First-principles data

formula  space group  case  method  remark  result
monoclinic SrY₂Si₃O₁₀  P2₁/m  neutral yttrium vacancy defect, Y-rich  r²SCAN  -  formation enthalpy 15.09 eV
PtAg8Au2  Immm  197Au Mössbauer spectrum  r²SCAN  -  quadrupole splitting (QS) at the Au site -0.83 mm/s; V_zz(Au) -7.03 ×10²¹ V/m²; asymmetry parameter η of the Au EFG tensor 0.86
tetragonal CrNi₂Pt  I4̄m2  -  r2SCAN + SOC  -  m_L(Cr) with spins along the c direction 0.021 μ_B; m_L(Pt) with spins along the c direction 0.019 μ_B; orbital magnetic moment of platinum with spins along the a axis 0.009 μ_B
rhombohedral CaBi₂HfO₆  R3  -  r²SCAN  -  u_rms,∥c(Ca, 298 K) 0.086 Å; square root of the mean-square displacement (MSD) of Ca along an axis normal to c at 298 K 0.087 Å; u_rms,∥c(Bi, 298 K) 0.085 Å; square root of the mean-square displacement (MSD) of Bi along an axis normal to c at 298 K 0.094 Å; u_rms,∥c(Hf, 298 K) 0.078 Å; square root of the mean-square displacement (MSD) of Hf along an axis normal to c at 298 K 0.073 Å
hexagonal SrZnSi  P6₃/mmc  holes in the valence band  HSE06 + SOC  -  900 K Seebeck coefficient when doped to 1e+19 carriers per cubic centimeter 3 μV/K
LiAuF4  C2/c  F vacancy, site 8f at 0.13 0.34 0.18  HSE06  -  acceptor level (-/0) below E_c 0.31 eV
orthorhombic ZrNiRhPd  Pmmm  -  r2SCAN + SOC  -  orbital moment μ_L of Rh for b-axis magnetisation 0.015 μ_B
cubic Cu₆MnTaSe₈  F4̄3m  -  r2SCAN + SOC  -  m_L(Mn) with spins along the c direction 0.024 μ_B; orbital magnetic moment of manganese with spins along the a axis 0.023 μ_B
TiO₂(110) [P4₂/mnm]/orthorhombic BaAu₂P₄(001) junction  -  -  r2SCAN+rVV10 with HSE06 band edges  -  valence band discontinuity ΔE_v (positive if higher in TiO₂) -2.75 eV; conduction band discontinuity ΔE_c (positive if higher in TiO₂) -0.13 eV
RbAlSiO4  Pna21  Ti on Al's site, in the growth that favours it most  r2SCAN with HSE06 band edges  -  formation energy for E_F in the middle of the band gap -0.66 eV
tetragonal CuGa₂AsS₂  I4̄m2  sulfur-site fluorine  HSE06  further charges may be stable  transition level (-/+) above E_v 0.95 eV; transition level (-/+) below E_c 0.21 eV
Ba3Sr2Si2N6  C2/c  holes  HSE06 + SOC  -  peak relaxation-time-normalized power factor at room temperature 9.8 ×10¹⁰ W/(m K² s); peak relaxation-time-normalized power factor at 600 K 18 ×10¹⁰ W/(m K² s); peak relaxation-time-normalized power factor at 900 K 20 ×10¹⁰ W/(m K² s)
SiO₂(001) [I4̄2d] on a cubic BAs(110) substrate  -  -  r2SCAN+rVV10  -  work of separation (WoS) 0.95 J/m²
orthorhombic ScCo  Cmcm  -  r2SCAN + SOC  -  local orbital moment on Sc with [1 −0.09 0] as the spin quantisation axis -0.003 μ_B; local orbital moment on Co with [1 −0.09 0] as the spin quantisation axis 0.051 μ_B
rhombohedral SrPdPt₂Ga₄  R3̄m  -  r²SCAN  -  magnitude of the Pd quadrupole coupling constant 4.67 MHz; highest pure quadrupole resonance frequency of palladium 1.40 MHz; V_zz(Pt) 3.43 ×10²¹ V/m²; asymmetry parameter η of the Pt EFG tensor 0.00
orthorhombic AgNb₃O₈  Ibam  oxygen-site chlorine, site 8j at 0.01 0.17 0, in equilibrium with the phases into which the crystal would decompose  r2SCAN with HSE06 band edges  further charges may be stable  formation energy for E_F in the middle of the band gap 1.72 eV
palmierite (K₂Pb(SO₄)₂)  -  lead-site vanadium  DD-RSH-CAM  -  double donor level (+/2+) above E_v 0.99 eV
trigonal Ba₆CuAg  P3̄1c  -  r²SCAN  -  DOS at the Fermi level 0.68 per eV per atom; Sommerfeld constant without mass enhancement 12.72 mJ/(mol K²)
monoclinic BiS₂  P2₁  -  r2SCAN + SOC  The undoped crystal's own electrons and holes change the coefficient by 10 μV/K or more up to 10¹⁸ per cm³ at 600 K and up to 10¹⁹ at 900 K, and the second set's often at heavier doping and lower temperature too. Those values, of which some even have their sign reversed, hang on the gap, and on giving electrons and holes the same relaxation time. r2SCAN usually makes a gap too narrow. HSE06 gives these bands a gap of 0.96 eV  intrinsic carrier concentration n_i at room temperature 3.3e+13 per cm³
orthorhombic TaNiTe₅  Cmcm  free carriers (electrons)  HSE06 + SOC  -  peak relaxation-time-normalized power factor at 600 K 0.38 ×10¹⁰ W/(m K² s); peak relaxation-time-normalized power factor at 900 K 0.58 ×10¹⁰ W/(m K² s)
AuAl  P21/m  -  r²SCAN  -  energy of the lowest plasmon mode 13.08 eV; width of the hyperbolic region 0.00 eV
tetragonal K₂OsO₂(OH)₄  I4/mmm  -  r²SCAN  -  V_zz(Os) -25.4 ×10²¹ V/m²; asymmetry parameter η of the Os EFG tensor 0.00
amorphous Hf–Si–N–O (18.2 at.% Hf, 18.2 at.% Si, 18.2 at.% N and 45.5 at.% O)  -  oxygen-site selenium  HSE06  this method failed its lab check in oxides; a learned potential made the glass  site-to-site spread (1σ) of the (+2/+1) transition level above the valence band maximum 0.24 eV; site-to-site spread (1σ) of the (+1/0) transition level above the valence band maximum 0.45 eV; site-to-site spread (1σ) of the (+2/0) transition level above the valence band maximum 0.28 eV
GdNb2O6  P-1  -  r²SCAN  -  magnetic moment per atom 0.89 μB per atom